DFT results

| Formula | System | Theory | Result |
|---|---|---|---|
| P21/c Hf0.75Zr0.25O2 with 6.25% of the cations replaced by Mg, charge-balanced by O vacancies at 3.12% site concentration | σ = 0, single SQS configuration, Hf23Zr7Mg2O62 | r²SCAN+rVV10 | average Bader charge of Mg 1.77 e; average Bader charge of Hf 2.72 e; average Bader charge of Zr 2.68 e; average Bader charge of O -1.37 e |
| polar orthorhombic (Pca21) HfO2 with Mg on 6.25% of the cation sites and compensating vacancies on 3.12% of the O sites | clamped to the polar phase's (111) plane at -2% biaxial strain, in its own lowest orientation, one quasi-random Hf30Mg2O62 cell | r²SCAN+rVV10 | average Bader charge of Mg 1.77 e; average Bader charge of Hf 2.72 e; average Bader charge of O -1.37 e |